First-principles data

When CaGa2As2O7 (R32) is calculated with HSE06, the lowest optical phonon at the zone centre (negative if imaginary) is 48.90 cm⁻¹. We ran SevenNet-l3i5 (machine-learned potential) on Ag4LiCl5 (I4/m) and found that its bulk modulus is 38 GPa. When HfTi2NbN4 (P3m1) is calculated with mBEEF, the formation energy is -1.58 eV per atom. When Zn5S4Te (P3m1) (-2% uniaxial strain along [1-100]) is calculated with HSE12s, the calculated smallest direct gap is 0.989 eV, the energy relative to the unstrained cell is 2.385 meV/atom and the uniaxial stress, positive in tension is -1.750 GPa. We ran WC on Hg3PbS4 (I-42m) and found that its hole mass (harmonic mean over directions) is 1.274 m_e. When Ru2ZrSi (Fm-3m) is calculated with PBEsol, the bulk modulus is 241 GPa. When RbHS (Cmcm) (at 3 GPa, started as Cmcm) is calculated with PBEsol (remark: without LO-TO splitting), the highest zone-center phonon frequency is 2533 cm⁻¹. We ran HSE03 on MgScTiCSn (Pmmm) and found that its lowest optical phonon at the zone centre (negative if imaginary) is 126.2 cm⁻¹. When CuAl2-type iron digermanide (ε_[001] = -0.8%, uniaxial) is calculated with PBEsol, the density of states within about 0.2 eV of the Fermi level is 0.476 states/eV per atom, the spin polarisation near the Fermi level is -25.29 %, the largest spin moment on one atom is 1.190 μB, the energy relative to the unstrained cell is 0.741 meV/atom and the uniaxial stress, positive in tension is -2.175 GPa. Experimentally, unstrained FeGe2 (I4/mcm) has an ordered moment of 1 μB (for Fe, 4.2 K, approximate). When InB3As4 (Cm) is calculated with PBEsol, the volume is 16.6 Å³ per atom. We ran PBEsol on GaAl3SbAs3 (R3m) (-1.2% uniaxial strain along [1-100]) and found that its volume is 24.1 Å³ per atom. When PbRuTeO6 (P312) (+1% biaxial strain in the (0001) plane) is calculated with HSE06, the lowest optical phonon at the zone centre (negative if imaginary) is 65.60 cm⁻¹. We ran r2SCAN on rubidium tellurate (I4/mmm) (remark: without LO-TO splitting) and found that its highest zone-center phonon frequency is 728 cm⁻¹. When Ta2Ni4AlGe5 (I4/mmm) is calculated with HSE06 (remark: doubtful: the cell and its end members may not have kept one structure), the energy of mixing from TaNi2Al3 and TaNi2Ge3 in the P4/mmm structure is -26.23 meV/atom. We ran PBEsol+SOC on KDyTe2 (R-3m) and found that its net magnetic moment is 1.20 μB per atom. When L12 Pt3In (Pm-3m) is calculated with PET-MAD-S 1.6 (machine-learned potential), the formation energy is -0.44 eV per atom. We ran MACE-MPA-0 (machine-learned potential) on MoWO6 (R3m) and found that its bulk modulus is 115 GPa. We ran r²SCAN+D3(BJ)+SOC on InPt2Al (Cmcm) and found that its formation energy is -0.72 eV per atom. We ran TM on Cu3MgB (Amm2) and found that its formation energy is 0.24 eV per atom. When BaCuSn (P-6m2) is calculated with r2SCAN (remark: without LO-TO splitting), the highest zone-center phonon frequency is 184 cm⁻¹. When Si4Ge3Sn (Cm) ((001) biaxial strain, ε = -3%) is calculated with WC, the density of states within about 0.2 eV of the Fermi level is 0.072 states/eV per atom. When ditantalum silicide (P4/nmm) is calculated with vdW-DF-cx, the density of states within about 0.2 eV of the Fermi level is 0.492 states/eV per atom. When Mg2STe (R3m) ((0001) biaxial strain, ε = +4.5%) is calculated with LAK, the volume is 30.0 Å³ per atom. When BAl3P3As (Pmm2) is calculated with GFN1-xTB (tight binding), the lowest optical phonon at the zone centre (negative if imaginary) is 53.19 cm⁻¹.